{"formula": "amorphous InGaZnO4", "case": "O atom (bonded to 2 In and 2 Zn; 3.80 Å from the defect) at an O vacancy holding one H (charge -1; as H on metal; the missing O was bonded to 3 In and 1 Zn; nearest metals Zn at 1.6 Å, In at 2.0 Å, In at 2.3 Å, In at 2.5 Å and Ga at 3.6 Å)", "xc": "LAK on r2SCAN geometries", "remark": "such values missed their lab check; a learned potential made the glass; metals trap two of the electrons, and in HSE06 such forms are almost never as stable as charge +1", "nuclear quadrupole coupling constant C_Q of ¹⁷O [MHz]": -1.32}